Computed values

With AM05, we obtain for a neutral vacant Sc site in rhombohedral Al2GaN6Sc3 [No. 146] (24-atom cell) a net spin magnetisation per cell of 3.002 μ_B and a maximum local spin moment of 0.490 μ_B.

Calculations on Mn replacing B in orthorhombic BGaNP [No. 31] (1 in 8) with MS2 (remark: doubtful) yield a computed largest Eg near the Fermi energy of 0.630 eV.

With r2SCAN meta-GGA, we obtain for a L12 Fe3Pd(111) slab (6.5 Å film) (remark: doubtful: it includes the strain energy of another functional's geometry) a surface formation energy of 2.00 J m-2.

With PET-OMat-S (machine-learned potential), we obtain for monoclinic ordered In0.5Ga0.5Sb [No. 8] a Hill shear modulus of 22.47 GPa, a polycrystalline Young's modulus (Hill) of 57.75 GPa, a polycrystalline Poisson's ratio ν (Hill average) of 0.285, a polycrystalline longitudinal sound velocity of 3.330 km/s, a transverse sound velocity vt of the polycrystalline aggregate of 1.827 km/s and a Debye temperature derived from elastic moduli of 203.7 K.

With DFT (PBE), we obtain for a film with its surfaces parallel to the (111) planes of H2Lu (about 14 Å thick, with N for the outermost H) a work function of 6.19 eV.

Calculations on a chalcopyrite MgN2Si(110) slab (11.4 Å film) with DFT (PBEsol) yield an ionization energy of 5.37 eV.

With HSE06@PBE, we obtain for a sheet of Bi2SbAsSeTe5 [Pm] (2 layers) (remark: doubtful) an EA of 4.34 eV.

With DFT (PBE), we obtain for a trigonal Au2Cu9Pt(0001) slab [No. 164] (19.2 Å film) a work function of 4.83 eV.

Calculations on trigonal AgAu3In [No. 156] with DFT (PBE) yield a DOS near EF (about ±0.4 eV) of 0.291 states/eV per atom.

Calculations on the neutral H interstitial in WZ AlAs (36-atom cell) with r2SCAN meta-GGA yield a largest displacement of a host atom of 0.452 Å.

With WC, we obtain for a (001) film of Ni2GeSi (about 12 Å thick (on the ordered crystal's own axes), with Ti for the outermost Ge) a DOS near EF (about ±0.2 eV) of 0.659 states/eV per atom.

Calculations on hexagonal BiCu2Sb [No. 187] (under -2% of biaxial strain in the (0001) plane) with DFT (PBE) yield a DOS near EF (about ±0.4 eV) of 0.417 states/eV per atom.

With DFT (PBE), we obtain for Ti3Co2PtGeSi2 [Amm2] a ΔEf of -0.74 eV atom⁻¹.

Calculations on ZrSnHf2Si2O12 [C2] with PBE0 yield a computed bandgap of 6.41 eV.

With r2SCAN meta-GGA, we obtain for a neutral Cu vacancy in NaCuSe [P4/nmm] (24-atom cell) a mean outward displacement of first-shell atoms from the defect site of -0.011 Å and a largest displacement of a host atom of 0.155 Å.

With PBE+D4, we obtain for a sheet of CuAlAsI [R3m] (4 layers) a DOS near EF (about ±0.2 eV) of 0.366 states/eV per atom.